We ran HISS on a Si dangling bond (backed by three C) near the interface of nitrided SiO2 on the polar faces of 4H-SiC (0.7 Å into the 4H-SiC from interface 1, the Si face, (0001), of 4H-SiC against nitrided SiO2, total charge +1, reaction: Si-H + H in a bond of the channel → bare Si + H2) (remark: one path at one site in one model; the bonds that change differ from those named; the same calculation in HSE06 missed its lab check) and found that its energy of the initial state relative to the neutral dangling bond alone, H2 in the gas and a hole at the valence edge of 4H-SiC is -1.56 eV, its energy of the transition state relative to the neutral dangling bond alone, H2 in the gas and a hole at the valence edge of 4H-SiC is -0.82 eV and its energy of the final state relative to the neutral dangling bond alone, H2 in the gas and a hole at the valence edge of 4H-SiC is -1.99 eV.